Simulation summary

DFT-r2SCAN gives a random substitutional alloy of B0.031Ga0.969N (space group #216) a ΔH_f of -0.64 eV atom⁻¹.
DFT-r2SCAN gives layered perovskite strontium pyroniobate (space group #36) a ΔH_f of -3.20 eV atom⁻¹.
DFT-r2SCAN predicts that LaIr2B2C (space group #139) has a ΔH_f of -0.64 eV atom⁻¹.
DFT-r2SCAN gives a random substitutional alloy of Al0.891Ga0.109As (space group #216) a ΔH_f of -0.61 eV atom⁻¹.
DFT-r2SCAN predicts that Sc3S4 (space group #12) has a ΔH_f of -2.22 eV atom⁻¹.
r²SCAN+U predicts that a random substitutional alloy of Mn0.5V0.5O2 (space group #62) has a ΔH_f of -2.12 eV atom⁻¹.
DFT-r2SCAN gives Ti5CN4 (space group Immm) a ΔH_f of -1.77 eV atom⁻¹.
DFT-r2SCAN gives a random substitutional alloy of CaRh0.25Zr0.75O3 (space group #62) a ΔH_f of -3.16 eV atom⁻¹.